Computed values

[PBEsol] Ti₅Se₃S [Cm, no. 8]: heat of formation = -1.21 eV atom⁻¹
[r2SCAN] In3Ga2Al3P8 [Pm]: heat of formation = -0.52 eV atom⁻¹
[vdW-DF2] Sb₃AsSe₆ [P2₁/m, no. 11] (remark: doubtful: it includes the strain energy of another functional's geometry): heat of formation = -0.08 eV atom⁻¹
[r2SCAN] PbSe2 [I4/mcm]: heat of formation = -0.41 eV atom⁻¹
[r2SCAN] CaTiF6 [Fm-3m]: heat of formation = -3.92 eV atom⁻¹
[PBEsol] Ba₃FeSn₂O₉ [P3̄m1, no. 164]: heat of formation = -2.21 eV atom⁻¹
[PBEsol] Ga2S2Te [I41md]: heat of formation = -0.57 eV atom⁻¹
[MS0] TaPtSe3Te [Cm] (remark: doubtful: it includes the strain energy of another functional's geometry): heat of formation = -0.44 eV atom⁻¹
[PBEsol] TiMo₂AlC₂ [P6₃/mmc, no. 194]: heat of formation = -0.54 eV atom⁻¹
[rVV10] NbAu [Cmme, no. 67] (remark: doubtful: it includes the strain energy of another functional's geometry): heat of formation = -0.09 eV atom⁻¹
[rSCAN] MgCuAgGeO₄ [I4̄, no. 82] (remark: doubtful: it includes the strain energy of another functional's geometry): heat of formation = -1.51 eV atom⁻¹
[PET-OMat-S (machine-learned potential)] Ti₃FeRh₂ [P4/mmm, no. 123]: heat of formation = -0.63 eV atom⁻¹
[SCAN+rVV10] Sn₂GeZnO₄ [Pm, no. 6]: heat of formation = -1.30 eV atom⁻¹
[r2SCAN-L] Sc₃Ru₂Ir [P4/mmm, no. 123] (remark: doubtful: it includes the strain energy of another functional's geometry): heat of formation = -0.76 eV atom⁻¹
[HSE06] Nb₂Mn₃Al [P6₃/mmc, no. 194] (remark: doubtful: it includes the strain energy of another functional's geometry): heat of formation = 0.39 eV atom⁻¹
[TM] La4Br5Cl [C2/m] (remark: doubtful: it includes the strain energy of another functional's geometry): heat of formation = -1.88 eV atom⁻¹